Ge(110) whose top-layer Ge atoms each carry one H, etch step (*Ge)(*GeH)2GeCl + Cl(g) → (*GeH)2GeCl2 + *Ge• (Cl• breaking the Ge-Ge back bond), 1.36 nm² supercell / HSE06-D3(BJ)//r2SCAN+rVV10 with a ωB97M-V cluster correction (remark: not checked against measurements; without the halogen atom's spin-orbit coupling) / energy change from the separated reactants to the product: -1.60 eV
(0001)-oriented beta-Si$_{3}$N$_{4}$ with surface concentrations of 6.0 NH$_{2}$/nm2 and 6.0 NH/nm2, reaction N-H* + N-Ti(OiPr)3* → (N)2Ti(OiPr)2* + iPrOH (later ligand exchange; following N-H* + Ti(OiPr)4 → N-Ti(OiPr)3* + iPrOH; the grafted Ti is bonded to one NH of the surface), cell area 1.50 nm² / rev-vdW-DF2//r2SCAN+rVV10 (remark: not checked against measurements) / reaction energy to the separated products, at the best site found: 1.22 eV
reaction Si3H8* → SiH3SiH2* + SiH3* on Si-terminated PtSi(011) (axes b < a < c) precovered with 15.8 Si per nm², supercell area of 1.58 nm² / RPBE//rev-vdW-DF2 (remark: not checked against measurements; the surface itself rearranges; the layer rearranges into a lower form than its reference; the search may have missed a lower arrangement of the layer) / ΔE$_{r}$ (each adsorbed species calculated separately): -1.30 eV
amorphous La2Si2O7, reaction La-O + H2S → La-SH + H-O of one molecule with one La-O bond, mean over 2 typical bonds / PBE0-D3(BJ) on r2SCAN+rVV10 geometries (remark: the same calculation in r2SCAN+rVV10 missed its lab check on reaction energies; a learned potential made the glass; the search is unsure in glasses with a metal; at some sites the attacked bond doesn't fully break) / energy of reaction from the separated gas molecule and glass, negative when energetically favored: 0.88 eV